Calculated properties

crystal, symmetry, case, observed, functional, formation energy [eV per atom]
HfCoAs, F-43m, -, -, r2SCAN, -0.8
TlY2BiO7, P-1, -, -, r2SCAN, -2.3
LaY5W4Sb2O24, P2, -, -, r2SCAN, -2.9
Co3Ir2Pt intermetallic, P3m1, -, -, r2SCAN, 0.0
Mn4O7 (manganese oxide), R-3, -, -, r²SCAN+U, -1.9
Ba3Sc2Cu6Cd2O5, Pmm2, -, -, r2SCAN, -1.7
La3Mg3Ni2Cu, P-62m, -, -, r2SCAN, -0.2
B1 BaS, -, -, formation enthalpy -460 kJ/mol (298 K), HSE06, -2.3
TlAlF6 (thallium aluminum fluoride), R-3, -, -, r²SCAN+rVV10, -2.9
BiIr2O6 (bismuth iridium oxide), P-31m, -, -, r2SCAN, -0.9
NaGaAlF7 (sodium gallium aluminum fluoride), Cmcm, without spin polarization, -, r²SCAN+rVV10, -3.2
SrTa4Ru5 intermetallic, P4/mmm, -, -, r2SCAN, -0.3
BaAg2Au3 intermetallic, P6/mmm, -, -, LDA, -0.4
LuLaTeO6, P212121, -, -, r2SCAN, -2.7
MoAlGe (molybdenum aluminum germanide), F222, -, -, r2SCAN, -0.2
Ca2Bi2O7 (calcium bismuth oxide), Pnma, -, -, r2SCAN, -1.9